At the r2SCAN meta-GGA level, InGaAl₂Sb₃As (space group Cm) shows an average nearest-neighbor distance at the 4-coordinate Sb site of 2.702 angstrom.